Calculated properties

ZrHf<sub>3</sub>O<sub>8</sub> (I-42m), neutral H<sub>i</sub>, supercell of 24 atoms / mBJ (remark: doubtful) / cell spin magnetic moment 0.031 μ_B / max. atomic spin moment m<sub>s</sub> 0.027 μ_B